Simulation summary

| compound | system | functional | defect formation energy ΔH_D,q (q = +1, E_F = E_V) [eV] | defect formation energy ΔH_D,q (q = 0, E_F = E_V) [eV] |
|---|---|---|---|---|
| chalcopyrite zinc tin nitride | point defect Sb(Sn), in equilibrium with the phases into which the crystal would decompose | r2SCAN with HSE06 band edges | -0.53 | 0.64 |